compound; space group; case; theory; remark; substitution energy [eV]
Sn5Ge7; P3m1, No. 156; B dopant on a Ge site (B_Ge) (site 1 of 7), 1-in-21 replacement; LDA; doubtful: it includes the strain energy of another functional's geometry; 1.6
TaCo4Ag; F-43m, No. 216; Au dopant on an Ag site (Au_Ag), 1-in-4 replacement; LDA; doubtful: it includes the strain energy of another functional's geometry; -0.6
MoP2; Cmc21, No. 36; Al dopant on a Mo site (Al_Mo), 1-in-12 replacement; PBEsol; -; 2.7
B20 NiSi; P213; Zn substituting for Si, 1 in 16; PET-OMat-S (machine-learned potential); -; -0.6
La3YPt8; Cm; Ca substituting for La (next to 4 La and 12 Pt), 1 in 9; PBEsol; -; 0.3
SrHfO3; Pnma, No. 62; K dopant on a Sr site (K_Sr), 1-in-8 replacement; r²SCAN+rVV10; -; 5.0
Hf2GeN; P63/mmc; O substituting for N, 1 in 8; r2SCAN; -; -0.6
HfPdSi; Pnma, No. 62; As dopant on a Si site (As_Si), 1-in-8 replacement; PBEsol; -; 0.3
MgPd2Cu; C2/m, No. 12; Li dopant on a Cu site (Li_Cu), 1-in-8 replacement; SevenNet-0 (machine-learned potential); doubtful: it relaxed to a cell whose proportions differ from the given one's by over 8%; -0.7
Y2PtAl6Ge4; R-3m; Zn substituting for Ge (7-fold site), 1 in 16; BEEF-vdW; doubtful: it includes the strain energy of another functional's geometry; 0.8
NaAg2AlF6; R-3, No. 148; Pb dopant on a Na site (Pb_Na), 1-in-4 replacement; AM05; -; 3.2
NaAuO2; P21/m, No. 11; Li dopant on a Na site (Li_Na), 1-in-8 replacement; MACE-MPA-0 (machine-learned potential); -; 0.1